Relaxed structures from a DFT study of these cases:
- an O vacancy with added H near the interface of Hf0.5Zr0.5O2/SiO2 on Si(001)
- an O vacancy near the interface of Hf0.5Zr0.5O2/SiO2 on Si(001)

They can include metastable forms and reference structures, such as a clean host or a free molecule. Learned potentials proposed many of the starting structures, and made any amorphous part.

A periodic cell (H5Hf17O129Si122Zr16, charge +2, net moment 1 μB), relaxed in r2SCAN:
289
Lattice="10.8885 0 0 0 10.8885 0 1.0861 -0.355 38.0228" pbc="T T T"
O 2.878 2.717 0.102
O 8.348 8.093 0.179
Si 4.048 3.849 0.297
Si 9.477 9.262 0.293
Si 1.618 1.722 0.409
Si 2.026 7.044 0.409
Si 4.13 9.37 0.423
Si 7.23 6.958 0.512
Si 7.531 1.789 0.578
Si 9.204 3.563 0.605
Si 2.85 0.038 1.61
Si 0.262 8.14 1.562
Si 8.495 0.008 1.73
Si 5.692 2.769 1.656
Si 3.047 5.447 1.738
Si 0.128 2.748 1.85
Si 8.337 5.369 1.803
Si 5.657 8.179 1.751
Si 4.293 1.361 2.979
Si 9.809 6.776 3.01
Si 1.559 9.521 3.008
Si 1.582 4.136 3.083
Si 4.372 6.784 3.14
Si 7.055 9.553 3.062
Si 9.811 1.279 3.198
Si 6.953 4.086 3.162
Si 5.649 0.009 4.392
Si 2.954 2.716 4.387
Si 8.374 2.689 4.444
Si 8.428 8.145 4.381
Si 2.939 8.171 4.393
Si 5.674 5.444 4.544
Si 0.237 5.47 4.452
Si 0.282 10.819 4.502
Si 1.634 1.348 5.801
Si 7.008 1.343 5.787
Si 4.282 4.055 5.812
Si 9.757 4.069 5.784
Si 1.596 6.825 5.79
Si 7.085 6.812 5.817
Si 4.309 9.521 5.774
Si 9.763 9.475 5.805
Si 8.387 -0.024 7.117
Si 0.238 2.704 7.139
Si 2.937 5.446 7.139
Si 5.686 8.166 7.145
Si 2.976 -0.01 7.175
Si 5.666 2.702 7.154
Si 8.42 5.424 7.178
Si 0.235 8.136 7.177
Si 4.342 1.347 8.541
Si 9.746 1.331 8.484
Si 1.591 4.086 8.495
Si 7.031 4.052 8.516
Si 4.318 6.781 8.499
Si 1.599 9.502 8.522
Si 7.053 9.525 8.505
Si 9.777 6.779 8.551
Si 11.085 -0.041 9.849
Si 2.975 2.751 9.847
Si 5.719 -0.015 9.887
Si 8.383 2.67 9.869
Si 5.668 5.415 9.867
Si 11.136 5.409 9.896
Si 2.979 8.143 9.877
Si 8.398 8.164 9.874
Si 1.59 1.355 11.107
Si 9.738 4.038 11.209
Si 1.619 6.778 11.243
Si 7.013 6.803 11.201
Si 4.379 9.494 11.226
Si 7.058 1.316 11.3
Si 4.334 4.07 11.279
Si 9.734 9.512 11.28
Si 2.991 0.047 12.431
Si 11.108 2.627 12.498
Si 8.375 5.449 12.518
Si 5.692 2.685 12.649
Si 2.995 5.466 12.641
Si 11.136 8.143 12.585
Si 8.361 -0.073 12.724
Si 5.713 8.129 12.654
Si 1.582 4.007 13.805
Si 1.695 9.555 13.776
Si 7.047 4.119 13.941
Si 9.745 6.773 13.909
Si 4.316 1.269 13.956
Si 9.811 1.282 13.981
Si 4.304 6.848 14.087
Si 7.03 9.435 14.175
Si 2.671 2.442 15.135
Si 8.726 2.999 15.124
Si 10.941 5.172 15.093
Si 0.589 0.12 15.211
Si 3.327 8.706 15.224
Si 5.912 5.675 15.335
Si 5.125 10.35 15.261
Si 8.255 7.775 15.447
O 1.593 1.327 15.657
O 9.832 4.084 15.713
O 7.085 6.7 15.851
H 0.765 5.847 16.206
O 7.98 2.329 16.427
O 3.125 3.117 16.558
O 11.284 10.199 16.647
H 5.386 -0.115 16.671
O 5.242 5.135 16.739
O 2.549 8.539 16.706
O 9.001 8.034 16.92
Si 1.387 9.284 17.559
Si 7.85 2.67 17.974
Si 2.545 3.302 18.044
O 1.058 3.994 18.029
Si 5.299 4.534 18.215
O 10.036 5.885 18.18
Si 9.847 7.488 18.177
O 6.415 3.351 18.308
O 11.292 8.208 18.293
O 9.203 3.423 18.467
O 3.8 4.118 18.738
Si 10.497 4.405 18.651
O 2.155 10.151 18.721
O 7.693 1.265 18.768
O 2.362 1.907 18.835
O 5.916 5.584 19.31
Si 1.936 0.585 19.628
O 9.016 7.841 19.588
O 11.183 0.581 19.901
O 6.401 10.152 19.966
Si 7.304 0.587 20.134
O 10.747 4.415 20.262
Si 6.387 5.295 20.828
O 8.691 0.241 20.892
Si 10.251 0.004 21.05
O 2.709 0.573 21.057
H 6.136 2.376 21.135
O 7.855 4.711 21.197
Si 9.201 8.102 21.154
O 6.654 1.576 21.327
Hf 5.928 8.846 21.346
O 10.382 9.241 21.349
O 5.286 4.236 21.48
O 6.329 6.778 21.505
O 3.25 5.894 21.704
Zr 9.81 4.602 21.914
O 4.072 8.392 21.951
O 7.888 8.676 21.981
O 9.489 6.801 22.098
O 2.844 3.257 22.249
Si 3.881 4.492 22.243
O 1.488 7.855 22.222
Si 2.959 7.308 22.432
O 10.762 0.436 22.504
O 5.491 10.357 22.618
Hf 3.122 1.197 22.904
O 11.382 5.024 23.19
Zr 0.706 9.373 23.318
Zr 7.64 6.771 23.35
O 4.933 2.062 23.522
O 2.529 10.08 23.466
Hf 6.538 0.964 23.639
O 1.526 1.905 23.812
O 6.484 5.169 23.798
O 8.362 2.053 23.863
O 3.839 4.747 23.886
O 8.888 5.006 23.977
O 5.899 7.747 24.046
O 3.328 7.326 24.093
Hf 10.395 1.673 24.184
Hf 1.853 3.932 24.24
Zr 4.458 9.318 24.195
O 8.756 7.55 24.845
O 11.494 7.937 24.765
O 10.683 -0.212 24.867
Zr 10.452 6.108 24.854
O 6.263 10.258 24.946
Zr 7.495 3.74 24.997
Hf 5.05 6.057 25.005
O 3.767 0.505 25.147
O 10.992 3.272 25.346
O 6.565 1.786 25.558
O 1.438 5.584 25.554
O 2.726 3.111 25.947
O 5.611 4.163 25.869
Zr 4.591 2.359 26.095
Hf 2.188 7.41 26.095
O 3.749 8.857 26.09
O 6.739 6.33 26.33
O 3.812 6.14 26.574
O 8.634 9.779 26.609
O 9.812 6.074 26.712
O 1.477 0.874 26.932
O 8.016 3.791 26.895
Hf 8.317 7.633 26.881
Hf 10.518 10.497 26.911
Zr 6.796 10.628 26.873
O 9.934 1.555 27.004
O 1.274 9.187 26.962
Zr 3.018 10.534 27.002
Hf 0.965 2.81 27.258
O 4.814 0.737 27.462
O 6.529 8.782 27.655
Zr 6.505 4.921 27.881
O 5.03 3.326 28.12
O 1.925 6.976 28.136
O 7.378 1.12 28.234
O 9.936 7.98 28.186
O 10.409 3.989 28.272
Hf 8.899 2.556 28.444
O 2.336 3.806 28.395
Zr 3.304 5.582 28.585
O 7.997 6.195 28.589
Hf 9.933 5.906 28.901
O 5.229 6.322 28.923
O 2.774 9.773 28.979
O 10.605 10.42 28.962
Zr 11.695 8.575 29.116
Zr 5.698 1.786 29.328
O 0.93 1.941 29.398
O 7.299 3.497 29.436
Hf 5.796 8.276 29.502
O 5.494 10.468 29.78
O 3.77 1.515 29.933
O 11.117 6.946 30.215
O 9.279 1.948 30.326
Hf 2.389 2.973 30.309
O 2.998 5.08 30.461
O 7.393 8.148 30.489
Hf 3.663 10.38 30.618
Zr 10.902 0.561 30.709
O 9.546 4.745 30.805
O 4.407 8.455 30.942
O 11.75 9.407 31.011
O 5.824 2.601 31.306
Zr 7.919 3.311 31.501
O 2 0.906 31.66
O 1.043 3.729 31.687
Si 10.576 4.546 32.035
O 7.077 5.013 32.145
Si 7.726 8.419 32.054
O 3.472 3.356 32.195
O 9.189 7.863 32.306
Hf 11.179 7.895 32.294
O 7.495 9.985 32.342
O 9.882 0.196 32.39
O 2.406 7.235 32.351
Si 4.841 2.626 32.619
Zr 2.522 5.198 32.598
O 7.761 1.732 32.666
O 11.231 5.839 32.73
O 3.224 9.86 32.742
O 4.316 1.109 32.93
O 6.504 7.645 32.888
Si 8.388 0.288 33.01
Si 2.785 0.506 33.067
O 9.751 3.616 33.115
O 4.738 5.979 33.053
Hf 4.064 7.973 33.083
Si 6.387 5.983 33.213
O 5.457 3.346 33.936
O 11.197 8.766 34.046
O 1.952 0.798 34.374
O 2.448 5.237 34.532
O 8.216 0.091 34.614
O 7.205 5.851 34.603
Si 9.988 3.451 34.799
O 3.412 7.646 34.909
O 11.518 2.892 35.103
O 8.784 2.52 35.29
O 9.655 4.93 35.335
O 9.265 7.486 35.322
O 3.492 2.571 35.373
Si 1.967 1.972 35.519
Si 5.118 2.83 35.479
Si 10.75 8.172 35.485
O 6.196 1.597 35.607
Si 8.506 6.074 35.577
Si 2.444 6.489 35.573
Si 7.805 1.265 35.657
O 11.822 7.005 35.81
O 5.446 3.841 36.706
O 10.818 9.251 36.711
O 1.883 1.28 36.971
O 2.873 5.903 37.012
O 8.185 0.802 37.136
O 7.894 5.987 37.068
H 5.864 9.578 37.228
H 10.754 3.615 37.282
O 4.133 7.878 37.962

A periodic cell (H5Hf17O129Si122Zr16, charge +2, net moment 1 μB), relaxed in r2SCAN:
289
Lattice="10.8885 0 0 0 10.8885 0 1.0861 -0.355 38.0228" pbc="T T T"
O 2.868 2.723 0.151
O 8.34 8.101 0.225
Si 4.041 3.854 0.287
Si 9.472 9.266 0.279
Si 1.601 1.729 0.403
Si 2.02 7.043 0.38
Si 4.127 9.379 0.422
Si 7.218 6.96 0.503
Si 7.522 1.794 0.568
Si 9.199 3.569 0.604
Si 2.84 0.042 1.616
Si 0.258 8.138 1.562
Si 8.486 0.012 1.731
Si 5.685 2.771 1.665
Si 3.035 5.45 1.738
Si 8.326 5.368 1.81
Si 5.649 8.182 1.759
Si 0.113 2.749 1.861
Si 4.285 1.361 2.978
Si 9.803 6.774 3.004
Si 1.55 9.518 3.005
Si 1.576 4.135 3.077
Si 4.359 6.785 3.136
Si 7.05 9.553 3.058
Si 9.798 1.277 3.202
Si 6.943 4.085 3.168
Si 5.642 0.006 4.4
Si 2.944 2.713 4.395
Si 8.421 8.142 4.388
Si 2.928 8.169 4.404
Si 8.364 2.685 4.46
Si 0.226 5.464 4.458
Si 0.27 10.813 4.509
Si 5.658 5.443 4.551
Si 1.623 1.342 5.802
Si 6.999 1.332 5.796
Si 4.271 4.051 5.817
Si 9.751 4.062 5.791
Si 1.587 6.814 5.793
Si 7.075 6.806 5.817
Si 4.303 9.516 5.776
Si 9.755 9.467 5.81
Si 8.378 -0.039 7.136
Si 2.967 -0.016 7.183
Si 0.23 2.694 7.157
Si 5.655 2.695 7.164
Si 2.924 5.436 7.158
Si 8.407 5.416 7.187
Si 0.224 8.124 7.186
Si 5.678 8.158 7.16
Si 4.333 1.339 8.543
Si 9.735 1.319 8.495
Si 7.022 4.041 8.521
Si 1.58 4.074 8.515
Si 4.313 6.769 8.508
Si 1.59 9.49 8.52
Si 7.046 9.507 8.525
Si 9.766 6.766 8.556
Si 11.074 -0.063 9.861
Si 5.712 -0.016 9.899
Si 2.97 2.737 9.868
Si 8.369 2.659 9.886
Si 5.662 5.399 9.887
Si 11.112 5.394 9.918
Si 2.968 8.134 9.884
Si 8.388 8.131 9.903
Si 1.581 1.332 11.108
Si 9.71 4.023 11.235
Si 1.605 6.769 11.242
Si 7.014 6.76 11.238
Si 4.373 9.486 11.218
Si 7.048 1.312 11.32
Si 4.338 4.049 11.3
Si 9.724 9.489 11.292
Si 2.982 0.03 12.44
Si 11.092 2.599 12.5
Si 8.343 5.39 12.609
Si 2.982 5.454 12.633
Si 5.711 8.13 12.645
Si 11.123 8.115 12.606
Si 8.352 -0.09 12.732
Si 5.696 2.677 12.703
Si 1.567 3.99 13.776
Si 1.689 9.536 13.774
Si 9.744 6.741 13.939
Si 4.304 1.246 13.967
Si 9.81 1.252 13.984
Si 4.294 6.854 14.043
Si 7.024 4.063 14.089
Si 7.02 9.423 14.176
Si 2.66 2.449 15.129
Si 10.949 5.128 15.116
Si 0.596 0.103 15.223
Si 8.747 2.9 15.246
Si 3.315 8.677 15.22
Si 5.113 10.329 15.276
Si 5.855 5.723 15.376
Si 8.259 7.777 15.462
O 1.582 1.333 15.632
O 9.861 4.025 15.728
O 7.077 6.713 15.835
H 0.833 5.786 16.192
O 3.1 3.178 16.513
O 8.191 2.123 16.578
O 11.316 10.182 16.644
H 5.386 -0.136 16.679
O 2.521 8.464 16.67
O 5.045 5.412 16.764
O 9.005 8.064 16.908
Si 1.408 9.251 17.564
O 6.492 3.603 17.835
Si 7.832 2.723 18.039
Si 2.57 3.3 18.037
O 10.059 5.881 18.033
O 1.065 3.955 18.074
Si 5.289 4.634 18.157
Si 9.841 7.476 18.169
O 11.282 8.211 18.297
O 9.204 3.456 18.541
O 2.465 1.856 18.737
O 3.836 4.107 18.706
Si 10.503 4.446 18.66
O 2.252 10.106 18.665
O 7.318 1.595 19.058
O 5.934 5.566 19.321
Si 2.097 0.549 19.589
O 8.994 7.739 19.565
O 11.391 0.561 19.953
O 6.342 10.148 19.975
O 8.898 -0.079 20.125
Si 7.379 0.503 20.223
O 10.753 4.641 20.247
Si 10.291 -0.118 20.874
Si 6.383 5.321 20.854
O 2.935 0.553 20.968
Si 9.183 8.103 21.118
O 7.86 4.751 21.204
O 10.462 9.136 21.236
Hf 5.896 8.912 21.409
O 5.295 4.296 21.521
O 6.353 6.825 21.492
O 7.209 1.102 21.703
O 3.201 5.861 21.734
Zr 9.795 4.651 21.907
O 4.04 8.351 21.915
O 7.905 8.75 21.946
O 9.458 6.827 22.099
O 2.889 3.222 22.239
Si 3.89 4.485 22.261
O 1.452 7.797 22.266
O 10.483 0.313 22.416
H 10.239 2.794 22.401
Si 2.937 7.286 22.446
O 5.262 10.44 22.653
Hf 3.186 1.135 22.844
O 11.373 5.019 23.183
Zr 11.532 9.342 23.298
Zr 7.623 6.78 23.351
O 2.454 10.066 23.39
Hf 6.582 0.937 23.599
O 4.935 2.078 23.631
O 1.519 1.849 23.674
O 6.491 5.172 23.839
O 3.832 4.721 23.91
Hf 10.382 1.65 24.039
O 8.386 2.11 23.993
O 8.891 5.022 23.966
O 5.878 7.759 24.016
O 3.322 7.322 24.109
Hf 1.833 3.889 24.196
Zr 4.407 9.315 24.223
O 10.696 -0.187 24.843
Zr 10.453 6.118 24.846
O 8.74 7.581 24.835
O 11.476 7.946 24.791
O 6.272 10.236 24.924
Hf 5.048 6.05 25.015
O 3.726 0.42 25.088
Zr 7.514 3.738 25.05
O 10.992 3.208 25.284
O 1.419 5.563 25.545
O 6.604 1.768 25.598
Zr 4.566 2.312 25.814
O 2.697 3.076 25.904
O 5.597 4.136 25.925
Hf 2.177 7.393 26.121
O 3.735 8.859 26.132
O 6.72 6.373 26.343
O 3.803 6.136 26.571
O 8.637 9.842 26.595
O 9.781 6.081 26.695
Zr 6.823 -0.173 26.835
O 1.474 0.879 26.936
Hf 8.307 7.683 26.864
Hf 10.538 10.522 26.89
O 8.009 3.834 26.95
O 1.286 9.203 26.971
Zr 3.024 10.56 27.021
O 9.941 1.566 27.079
Hf 0.931 2.817 27.212
O 4.739 0.934 27.397
O 6.541 8.855 27.631
Zr 6.51 5.007 27.93
O 1.924 6.949 28.141
O 9.96 8.004 28.134
O 7.312 1.207 28.247
O 10.4 4.011 28.267
O 4.927 3.687 28.414
O 2.273 3.808 28.377
Hf 8.892 2.587 28.467
Zr 3.37 5.528 28.571
O 8.01 6.267 28.612
Hf 9.94 5.936 28.865
O 5.224 6.449 28.927
O 2.769 9.797 28.988
O 10.609 10.417 28.956
Zr 11.712 8.584 29.094
Zr 5.631 1.953 29.271
O 0.895 1.946 29.421
O 7.303 3.548 29.464
Hf 5.796 8.377 29.476
O 5.443 10.523 29.706
O 3.746 1.563 29.945
O 11.077 6.985 30.218
Hf 2.35 3.003 30.285
O 9.251 1.952 30.354
O 2.929 5.123 30.45
O 7.394 8.232 30.476
Hf 3.659 10.428 30.614
Zr 10.887 0.562 30.694
O 9.541 4.749 30.813
O 4.436 8.527 30.976
O 11.759 9.423 31.005
O 5.834 2.593 31.317
Zr 7.915 3.315 31.501
O 1.98 0.925 31.672
O 1.038 3.743 31.717
Si 10.57 4.565 32.039
Si 7.709 8.464 32.044
O 3.48 3.401 32.169
O 7.076 5.023 32.161
O 2.398 7.265 32.338
O 9.17 7.909 32.321
Hf 11.158 7.918 32.258
O 9.872 0.191 32.397
O 7.46 10.021 32.373
Si 4.829 2.65 32.604
Zr 2.512 5.227 32.565
O 7.771 1.768 32.727
O 11.219 5.867 32.727
O 3.211 9.887 32.769
O 6.499 7.667 32.877
Si 8.386 0.309 33.017
O 4.287 1.149 32.956
O 4.731 6.005 33.049
Si 2.762 0.528 33.068
O 9.754 3.642 33.14
Hf 4.057 8.005 33.051
Si 6.378 6.011 33.199
O 5.437 3.366 33.937
O 11.204 8.766 34.045
O 1.935 0.825 34.385
O 2.433 5.249 34.521
O 8.233 0.103 34.633
O 7.189 5.884 34.608
Si 9.982 3.475 34.803
O 3.409 7.668 34.909
O 11.509 2.921 35.145
O 8.793 2.542 35.338
O 3.485 2.586 35.416
O 9.644 4.948 35.364
O 9.262 7.503 35.351
Si 1.956 1.996 35.519
Si 5.111 2.842 35.464
Si 2.445 6.505 35.543
Si 10.757 8.176 35.47
Si 7.806 1.283 35.649
O 6.196 1.618 35.618
Si 8.493 6.093 35.566
O 11.827 7.022 35.846
O 5.437 3.843 36.715
O 10.807 9.257 36.715
O 1.869 1.297 36.983
O 2.881 5.911 36.995
O 8.16 0.809 37.145
O 7.879 6.004 37.07
H 5.866 9.591 37.235
H 10.773 3.643 37.301
O 4.131 7.886 37.983

A periodic cell (H5Hf17O129Si122Zr16, charge +2, net moment 1 μB), relaxed in r2SCAN:
289
Lattice="10.8885 0 0 0 10.8885 0 1.0861 -0.355 38.0228" pbc="T T T"
O 2.868 2.765 0.144
O 8.334 8.14 0.203
Si 4.048 3.887 0.279
Si 9.475 9.297 0.263
Si 1.609 1.761 0.404
Si 2.024 7.077 0.384
Si 4.123 9.418 0.416
Si 7.221 6.99 0.483
Si 7.529 1.826 0.565
Si 9.202 3.606 0.597
Si 2.843 0.081 1.618
Si 0.256 8.174 1.555
Si 8.494 0.046 1.724
Si 5.688 2.807 1.657
Si 3.044 5.487 1.734
Si 5.65 8.216 1.741
Si 8.327 5.407 1.8
Si 0.116 2.788 1.853
Si 4.284 1.406 2.977
Si 9.797 6.819 2.999
Si 1.543 9.561 3.001
Si 7.046 9.594 3.046
Si 1.573 4.18 3.071
Si 4.359 6.832 3.131
Si 9.797 1.322 3.196
Si 6.94 4.13 3.159
Si 5.64 0.051 4.392
Si 2.94 2.761 4.391
Si 2.923 8.216 4.398
Si 8.414 8.188 4.382
Si 0.266 -0.028 4.505
Si 8.36 2.732 4.452
Si 0.223 5.511 4.451
Si 5.656 5.49 4.545
Si 1.614 1.395 5.798
Si 6.99 1.386 5.789
Si 4.261 4.105 5.812
Si 9.741 4.115 5.785
Si 1.577 6.868 5.788
Si 7.065 6.859 5.814
Si 9.744 9.521 5.804
Si 4.294 9.569 5.771
Si 8.367 0.018 7.132
Si 2.957 0.039 7.18
Si 0.219 2.749 7.152
Si 5.644 2.751 7.158
Si 2.915 5.492 7.153
Si 8.398 5.471 7.184
Si 0.212 8.18 7.182
Si 5.667 8.213 7.156
Si 4.318 1.402 8.54
Si 9.72 1.381 8.492
Si 1.565 4.136 8.509
Si 7.005 4.103 8.517
Si 4.297 6.831 8.507
Si 1.575 9.55 8.517
Si 7.03 9.569 8.52
Si 9.748 6.829 8.553
Si 5.693 0.045 9.896
Si 11.058 0 9.858
Si 8.351 2.724 9.882
Si 2.954 2.803 9.865
Si 5.647 5.465 9.887
Si 11.099 5.461 9.912
Si 2.951 8.198 9.885
Si 8.37 8.198 9.902
Si 1.562 1.399 11.103
Si 9.688 4.1 11.225
Si 1.584 6.837 11.244
Si 6.987 6.838 11.24
Si 4.351 9.554 11.222
Si 7.026 1.377 11.313
Si 4.314 4.125 11.298
Si 9.706 9.556 11.291
Si 2.96 0.1 12.444
Si 11.067 2.675 12.484
Si 2.96 5.531 12.644
Si 8.33 5.477 12.603
Si 11.104 8.186 12.611
Si 8.328 -0.022 12.729
Si 5.671 2.748 12.69
Si 5.679 8.2 12.662
Si 1.532 4.062 13.768
Si 1.66 9.615 13.783
Si 4.278 1.328 13.965
Si 9.78 1.338 13.964
Si 9.721 6.826 13.956
Si 6.998 4.148 14.056
Si 4.249 6.942 14.075
Si 6.998 9.499 14.183
Si 2.621 2.521 15.121
Si 10.923 5.202 15.119
Si 0.547 0.185 15.215
Si 8.71 2.99 15.215
Si 3.282 8.795 15.262
Si 5.098 10.423 15.279
Si 5.83 5.787 15.364
Si 8.228 7.856 15.488
O 1.557 1.394 15.638
O 9.827 4.101 15.719
O 7.046 6.78 15.819
H 0.804 5.844 16.208
O 8.118 2.216 16.526
O 3.049 3.28 16.491
O 11.211 10.26 16.624
H 5.377 -0.035 16.679
O 2.508 8.672 16.732
O 5.059 5.437 16.759
O 8.923 8.127 16.959
Si 1.3 9.368 17.588
O 6.414 3.584 17.923
Si 7.788 2.737 18.02
Si 2.529 3.376 18.021
O 9.981 5.934 18.049
O 1.005 3.989 18.074
Si 5.244 4.672 18.165
Si 9.784 7.538 18.209
O 11.242 8.233 18.249
O 9.155 3.487 18.518
Si 10.442 4.494 18.648
O 2.537 1.925 18.708
O 3.763 4.22 18.69
O 1.976 10.251 18.766
O 7.361 1.511 18.956
O 5.87 5.599 19.341
Si 2.021 0.725 19.644
O 9.003 7.833 19.629
O 6.488 10.083 19.952
O 11.401 1.101 20.11
Si 7.42 0.512 20.206
O 10.693 4.693 20.238
O 8.999 0.106 20.329
Si 6.312 5.24 20.857
O 2.931 0.589 20.97
Si 10.136 0.976 21.074
O 7.774 4.601 21.127
H 9.629 2.399 21.247
Si 9.191 8.121 21.211
Hf 5.919 8.823 21.329
O 5.236 4.186 21.499
O 6.318 6.718 21.547
O 7.082 1.202 21.627
O 10.381 9.075 21.591
Zr 9.664 4.623 21.846
O 3.199 5.769 21.766
O 9.34 6.684 22.049
O 4.068 8.267 21.963
O 7.828 8.652 22.024
O 2.815 3.154 22.29
Si 3.859 4.384 22.287
O 1.462 7.666 22.298
Si 2.95 7.199 22.465
O 10.489 0.529 22.584
O 5.374 10.307 22.603
Hf 3.1 1.074 22.873
O 11.236 4.701 23.178
Zr 11.496 9.27 23.237
O 2.475 10.006 23.316
Zr 7.578 6.733 23.387
Hf 6.598 0.881 23.523
O 4.911 1.963 23.588
O 1.457 1.795 23.794
O 6.454 5.078 23.835
O 8.516 2.12 23.937
O 3.836 4.602 23.944
O 8.844 4.991 23.963
O 3.339 7.226 24.125
O 5.87 7.671 24.114
Zr 4.401 9.237 24.158
Hf 1.821 3.814 24.253
Hf 10.404 1.482 24.449
Zr 10.458 6.039 24.821
O 8.764 7.518 24.836
O 11.482 7.844 24.775
O 6.22 10.206 24.903
O 10.705 10.467 24.915
Zr 7.527 3.688 25.034
Hf 5.038 5.961 25.036
O 3.679 0.361 25.061
O 11.032 3.196 25.439
O 6.652 1.725 25.501
O 1.449 5.509 25.47
Zr 4.588 2.241 25.737
O 2.732 2.984 25.963
O 5.608 4.053 25.973
Hf 2.181 7.34 26.094
O 3.727 8.811 26.09
O 6.755 6.275 26.34
O 8.568 9.761 26.545
O 3.806 6.081 26.595
O 9.831 6.021 26.687
Hf 8.309 7.622 26.84
Zr 6.766 10.636 26.8
O 1.411 0.777 26.912
O 9.868 1.404 26.887
O 8.042 3.767 26.937
Hf 10.482 10.289 26.947
O 1.326 9.121 26.974
Zr 3.01 10.513 26.962
O 4.751 0.898 27.349
Hf 1.013 2.73 27.293
O 6.518 8.779 27.61
Zr 6.553 4.941 27.946
O 10.014 8.073 28.011
O 1.914 6.871 28.136
O 7.3 1.135 28.206
O 10.414 3.902 28.264
Hf 8.904 2.458 28.377
O 2.318 3.791 28.404
O 4.957 3.687 28.505
Zr 3.421 5.507 28.592
O 8.081 6.22 28.602
Hf 9.999 5.853 28.813
O 5.279 6.414 28.934
O 2.798 9.748 28.96
O 10.64 10.393 28.988
Zr 0.882 8.533 29.09
Zr 5.651 1.903 29.263
O 0.968 1.897 29.404
O 7.371 3.467 29.424
Hf 5.823 8.348 29.476
O 5.455 10.486 29.692
O 3.775 1.521 29.94
O 11.051 6.97 30.179
O 9.298 1.883 30.293
Hf 2.404 2.982 30.303
O 2.934 5.114 30.469
O 7.442 8.232 30.45
Hf 3.661 10.384 30.595
Zr 10.931 0.536 30.704
O 9.6 4.695 30.787
O 4.448 8.489 30.963
O 0.946 9.383 31
O 5.881 2.552 31.303
Zr 7.971 3.278 31.456
O 2.028 0.9 31.675
O 1.08 3.687 31.734
Si 10.615 4.528 32.026
Si 7.75 8.438 32.024
O 7.109 4.979 32.127
O 3.539 3.383 32.157
O 2.431 7.239 32.345
O 9.207 7.878 32.308
Hf 11.194 7.891 32.252
O 9.914 0.155 32.4
O 7.5 9.99 32.379
Si 4.886 2.627 32.598
Zr 2.557 5.201 32.58
O 7.828 1.742 32.693
O 11.264 5.838 32.696
O 6.534 7.629 32.836
O 3.264 9.868 32.769
Si 8.424 0.283 33.015
O 4.336 1.137 32.972
O 4.766 5.975 33.04
Hf 4.096 7.981 33.046
Si 2.816 0.509 33.073
O 9.784 3.626 33.13
Si 6.417 5.973 33.168
O 5.482 3.358 33.928
O 11.231 8.757 34.026
O 1.978 0.811 34.383
O 2.457 5.244 34.534
O 8.256 0.102 34.632
O 7.232 5.861 34.575
Si 10.009 3.468 34.794
O 3.448 7.656 34.903
O 11.535 2.91 35.13
O 8.812 2.543 35.324
O 9.29 7.5 35.329
O 3.512 2.588 35.401
O 9.678 4.944 35.351
Si 1.986 1.991 35.51
Si 5.138 2.845 35.457
Si 8.524 6.088 35.547
Si 2.471 6.507 35.547
Si 10.78 8.181 35.457
Si 7.828 1.285 35.646
O 6.218 1.618 35.618
O 11.855 7.034 35.839
O 5.457 3.855 36.702
O 10.821 9.27 36.693
O 1.89 1.306 36.977
O 2.9 5.928 37.004
O 7.9 6.018 37.048
O 8.183 0.823 37.144
H 5.854 9.633 37.226
H 10.774 3.671 37.29
O 4.121 7.929 37.976
